Li<sub>2</sub>TaNbO<sub>6</sub> (No. 146), V<sub>Ta</sub> defect, in the growth that favours it most by r²SCAN with HSE06 band edges → energy of defect formation with the Fermi level at the gap centre 5.33 eV
Sr<sub>3</sub>Si<sub>2</sub>As<sub>4</sub> (No. 15), Sn<sub>As</sub> defect, site 8f at 0.25 0.2 0.28 by HSE06 → (+1/0) donor level above the valence band 0.24 eV, (+1/0) donor level below the conduction band 1.25 eV, (0/-1) acceptor level above the valence band 0.92 eV, (0/-1) acceptor level below the conduction band 0.58 eV
Ag2CdSiTeSe3 (Cm), Si vacancy, in the growth that favours it most by r²SCAN+rVV10 with HSE06 band edges → energy of formation for net charge -4 with the electron chemical potential at the VBM 6.68 eV
YAgSn2S4 (P2/m), (10-1) surface, ending in half a plane of AgSn over S, from the bulk band edges by r²SCAN → IP 4.7 eV